Simulation summary

formula	system	theory	remark	result
freestanding (001)-oriented tetragonal ZrO2 (P42/nmc) thin film with a thickness of 4 cation layers	indexed on a 3.6 × 3.6 × 5.2 Å cell, bare	r2SCAN+rVV10	not checked against measurements	effective coordination number in cation layer 1 (counted from the surface, mean of both faces) 4.6; effective coordination number in cation layer 2 (counted from the surface, mean of both faces) 5.5
unsupported (001) nanosheet comprising 6 cationic layers of orthorhombic Pca21-HfO2	polar axis c, at +3% biaxial strain, with 1 × (OH⁻ added on the positive face and H⁺ added on the negative face) per 28 Å² cell	r2SCAN+rVV10	not checked against measurements	effective coordination number in cation layer 1 (counted from the polarization's positive face) 5.5; effective coordination number in cation layer 2 (counted from the polarization's positive face) 6.8; effective coordination number in cation layer 3 (counted from the polarization's positive face) 6.7; effective coordination number in cation layer 4 (counted from the polarization's positive face) 6.8; effective coordination number in cation layer 5 (counted from the polarization's positive face) 6.2; effective coordination number in cation layer 6 (counted from the polarization's positive face) 5.6
unsupported (010) nanosheet comprising 6 cationic layers of orthorhombic Pca21-Hf0.5Zr0.5O2	polar axis c, Hf and Zr in alternate planes, 1×2 cell, bare	r2SCAN+rVV10	not checked against measurements; it may have no barrier to the lower form; only metastable	effective coordination number in cation layer 1 (counted from the surface, mean of both faces) 5.4; effective coordination number in cation layer 2 (counted from the surface, mean of both faces) 6.8; effective coordination number in cation layer 3 (counted from the surface, mean of both faces) 6.9